Calculated properties

r²SCAN run on Ba6Os2N6O (R-3), neutral Os vacancy, 30-atom cell (remark: doubtful) finished: density of states within about 0.4 eV of the Fermi level = 0.405 states/eV per atom, spin polarisation near the Fermi level = 64.53 %, net spin moment of the cell = 2 μB
BEEF-vdW run on Hf3Al2, (100) film, about 11 Å thick, with Sn for the outermost Al finished: density of states within about 0.2 eV of the Fermi level = 0.977 states/eV per atom
DFT-LDA run on Nb3Ru (Cmcm) finished: calculated band gap = 0.00 eV
HSE run on ordered Zr0.5Ti0.5Te2 (P2/m), Ni replacing Ti, 1 out of 4 finished: density of states within about 0.4 eV of the Fermi level = 0.312 states/eV per atom
rev-vdW-DF2 run on BiSb5Se9 (Cm) finished: energy of formation = -0.29 eV/atom
GGA-PBEsol run on B6C (R-3m), Ge substituting for C, 1 in 8 finished: density of states within about 0.4 eV of the Fermi level = 0.126 states/eV per atom
GGA-PBEsol run on Cd2P3I (C2/c), (010) surface, 9.3 Å film finished: ionization energy = 4.52 eV
r²SCAN run on BaFPRu (P4/nmm), (101) facet, slab thickness = 11.2 Å finished: mean distance to the nearest neighbour = 2.437 Å, distance between the film's outermost nuclei = 9.916 Å, shortest distance between two atoms = 2.261 Å
GGA-PBEsol run on Cu3Ir (R-3m), (11-20) facet, slab thickness = 7.8 Å finished: surface energy = 2.28 J/m2
SOGGA11 run on Mo9NiSi6 (C2), neutral Si vacancy defect (next to 9 Mo and 1 Ni), 32-atom simulation cell finished: density of states within about 0.4 eV of the Fermi level = 0.649 states/eV per atom
GGA-PBEsol run on Ca3Cd4 (Immm) finished: density of states within about 0.4 eV of the Fermi level = 0.655 states/eV per atom, shear modulus (Hill average) = 16.66 GPa, Young's modulus (Hill average) = 43.02 GPa, highest zone-centre vibration of the computed cell = 175.5 cm⁻¹, Poisson's ratio (Hill average) = 0.291, longitudinal speed of sound in a polycrystal = 3.353 km/s
r2SCAN+rVV10 run on Sr2Ni2As2N (C2/m), (010) surface, 5.9 Å film finished: density of states within about 0.2 eV of the Fermi level = 0.629 states/eV per atom